Simulation summary

crystal	symmetry	case	theory	remark	result
Pb2 Se1 Sn1 Te2	Imm2, orthorhombic	+0.8% (010) biaxial strain	CHGNet 0.3.0 (machine-learned potential)	-	volume per atom 33 Å3/atom
cadmium copper sulfide (CdCu$_3$S$_4$)	P4mm, tetragonal	-	PET-OMat-S (machine-learned potential)	doubtful: it includes the strain energy of another functional's geometry	enthalpy of formation 0.0 eV per atom
molybdenum niobium sulfide (MoNbS$_4$)	P-6m2, hexagonal	-	rev-vdW-DF2	-	volume per atom 19 Å3/atom
yttrium scandium indium nitride (YSc$_4$InN$_6$)	C2/m, monoclinic	+0.8% (001) biaxial strain	r²SCAN	-	volume per atom 12 Å3/atom
hafnium titanium oxide (Hf$_2$TiO$_6$)	Immm, orthorhombic	-	SevenNet-l3i5 (machine-learned potential)	-	min. optical phonon freq. at Γ (imag. as negative) -135.0 1/cm
MoTe2	-	sheet, +4.8% uniaxial strain along a shortest lattice vector	r²SCAN	-	elastic strain energy 18.34 meV/atom; uniaxial stress as force per unit width (positive for tension) 3.133 N/m
cubic PbZrO3	Pm-3m	-	BLYP	-	min. optical phonon freq. at Γ (imag. as negative) -115.0 1/cm
TiMnSi2	Pmn21	-	PW91	-	magnetic moment per atom 0.2 μ_B/atom
Ga4PAsSb2	P3m1	-	PBEsol	-	calculated bandgap energy 0.0 eV
monoclinic hafnium(IV) oxide	P2$_1$/c, monoclinic	-0.5% (100) biaxial strain	optB86b-vdW	-	electron band mass 1.50 mₑ
Mo1 S1 Se1	-	two-dimensional (2D) nanosheet, under an in-plane biaxial strain of +4.8%	GFN1-xTB (tight binding)	without LO-TO splitting	highest Γ-point phonon frequency 354 1/cm
Al1 Sb1 Se1 Te2	R3m, rhombohedral	-	PBE+D3(BJ)	-	enthalpy of formation -0.3 eV per atom